Computed values

Crystal, Symmetry, Case, Theory, Absorption edge at α = 10 μm⁻¹ [eV], Reflectance at 589 nm [%], Index of refraction n for 589 nm light, Extinction coefficient k at 589 nm, Index of refraction n for 193 nm light, Extinction coefficient k at 193 nm, expt.
LaSc3O6, R-3, -, r2SCAN, 4.837, 12.55, 2.097, 0.000, 2.431, 1.090, -
Ge-III, -, -, revPBE0, 2.064, 49.56, 5.707, 0.522, 1.081, 3.042, "Ge (diamond, Fd-3m): refractive index 4 (300 K)"
CuCNSe, P63mc, on the lattice of CuCNS, TPSSh, 3.913, 16.37, 2.359, 0.000, 1.736, 1.307, -
VNbCaO6, #8, +1.5% shear strain between [010] and [100], HSE06, 4.194, 13.73, 2.177, 0.000, 2.622, 0.780, -
NbCuO3, #14, -0.8% biaxial strain in the (100) plane, r2SCAN, 1.609, 34.06, 3.129, 1.390, 2.027, 1.449, -
GaLiS2, #122, -, r2SCAN, 4.234, 15.87, 2.324, 0.000, 2.603, 1.588, -
SrHfN2O8, P-3, -, HSE12, 6.391, 8.534, 1.825, 0.000, 2.377, 0.177, -
Be7MgS5Se3, #156, -, r2SCAN+rVV10, 5.207, 16.79, 2.388, 0.000, 3.898, 1.323, -